DFT (LDA) gives a (11-20)-oriented MgCdTe2 surface (P3m1) (9.2 Å film) an electron affinity of 3.93 eV.